Crystal & Space group & Method & Remark & Electron effective mass [m_e] \\
\hline
Na2La2SSe3 & P3m1 & DFT-HSE06 & - & 0.58 \\
Mg2LaBiO6 & R-3, rhombohedral & DFT-PBEsol & - & 0.54 \\
La2YLuO6 & P21/c & DFT-PBEsol & - & 2.00 \\
CdSnO3 (cadmium metastannate) & R3c, rhombohedral & DFT (LDA) & - & 0.15 \\
Pb4SnSe2Te3 & R3m, rhombohedral & DFT-PBEsol & doubtful: the gap is so narrow that the bands may be inverted & 0.11 \\
MgZnGe2As4 & I-4, tetragonal & r2SCAN+SOC & - & 0.06 \\
Cd3HgS3Se & Amm2, orthorhombic & DFT (LDA) & doubtful: the gap is so narrow that the bands may be inverted & 0.03 \\
NaAlTe2 & P-4m2 & DFT-PBEsol & - & 0.18 \\
BaCaZnSb2 & Cmc21 & r2SCAN+SOC & doubtful: the gap is so narrow that the bands may be inverted & 0.28 \\
AlB4N3P2 & R3m, rhombohedral & vdW-DF-cx & - & 0.41 \\
ZrHf2S2Se4 & C2, monoclinic & r2SCAN+rVV10 & doubtful & 0.56 \\
Hg3AsClI2 & Pm, monoclinic & DFT-r2SCAN & - & 0.10 \\
ScGaCO & R-3m & LMBJ & - & 0.71 \\
Al2TaNbO8 & Imm2 & DFT-PBEsol & - & 1.41 \\
Sn3PbO8 & Pm, monoclinic & DFT-PBEsol & - & 0.15 \\
HfTi2FeOs2Al6 & Imm2, orthorhombic & HISS & - & 0.37 \\